Computed values

Crystal, Symmetry, System, Theory, Magnetization M [μB/atom]
FeLiCs2Cl6, -, "(110) slab, ca. 14 Å thick, outermost chlorine exchanged for fluorine", PBEsol, 0.50
Ca3FeN3, Cmcm, "(001) surface, 7.4 Å film", MS1, 0.43